First-principles data

the aqueous cleavage of the As-O bond of As(OH)2-OAs(OH)2 (a cluster model of the native oxide of a III-V compound of As) by OH⁻, 3 further explicit waters, etchant at 1 mol/L, associative path / r²SCAN-D4/SMD//B3LYP-D4 (remark: this method missed its lab check) / reactant-complex free energy at 25 °C, referenced to the free reactants -18.8 kJ/mol / G(TS1) − G(separated reactants) for As–O formation at 25 °C 27.4 kJ/mol / Gibbs free energy of the intermediate (adduct) relative to the separated reactants at 25 °C 21.5 kJ/mol / Gibbs energy of the As–O cleavage transition state (TS2) at 25 °C measured from the reactants at infinite separation 38.9 kJ/mol / Gibbs energy ΔG of the post-reactive complex relative to the reactants at infinite separation (25 °C) -20.9 kJ/mol
the gas-phase ion-pair formation e⁻ + SiF3(OMe) → SiF2(OMe)⁺ + F⁻ + e⁻ / B2GP-PLYP-D3(BJ)//ωB97X-D3(BJ) (remark: not checked against measurements) / 0 K thermochemical threshold energy 11.44 eV
aqueous cleavage of the Si-O bond of Si(CH3)-O at a corner of the cage Si4O6, whose other corners bear H (a cluster model of a low-k organosilicate) by HF with H3O⁺, 3 additional explicit water molecules, 1 M preassociated etchant, associative pathway / r²SCAN-D4/SMD//B3LYP-D4 (remark: this method missed its lab check; the change with temperature is unreliable) / log10 k (Eyring, per bond, k in s⁻¹, 80 °C, 1 M preassociated etchant) 0.7
C$_{6}$H$_{6}$ adsorbed on Si-terminated C54 TiSi$_{2}$(111) with 18.4 × 10¹⁴ atoms/cm² of predeposited Si, in-plane cell area 1.36 nm² / RPBE//rev-vdW-DF2 (remark: the same calculation in rev-vdW-DF2 missed its lab check on clean surfaces; the surface itself rearranges; the layer rearranges into a lower form than its reference; an adsorbed state may be short-lived; the layer is metastable; it binds differently on the clean surface) / coverage-induced change in adsorption energy from the clean surface (positive if weaker) 0.19 eV
cyclo[CCHCHCHCH] adsorbed on Rh(111) precovered with 4.0 CO per nm², 1.01 nm² cell / rev-vdW-DF2 / total net Bader charge summed over the adsorbate atoms -0.13 e / adsorption-induced work function change -0.75 eV / ω$_{max}$ of the adsorbate (harmonic) 3119 1/cm
gas-phase reaction SbMe2I → SbMe2 + I / a collision-limit estimate on CCSD(T)//PBE0-D3(BJ) (remark: not checked against measurements) / upper bound on log10(k∞/s⁻¹) at 200 °C -9.1 / upper bound on log10(k∞/s⁻¹) at 300 °C -4.8 / upper bound on log10(k∞/s⁻¹) at 400 °C -1.7
non-crystalline In-Ga oxide of metal composition In:Ga = 3:1, Ga atom (bonded to 5 O at 1.87 to 2.12 Å), quenched sample no. 1, free of defects / r²SCAN with semicore states (remark: such values missed their lab check; a learned potential made the glass) / quadrupole interaction constant C_Q of the ⁷¹Ga nucleus -15.5 MHz
dissociation of TeO$_{2}$Cl$_{2}$⁻ into TeO$_{2}$Cl⁻ and Cl in the gas phase / ωB97M-V//ωB97X-D3(BJ) (remark: not checked against measurements) / dissociation energy (T = 0 K) 1.27 eV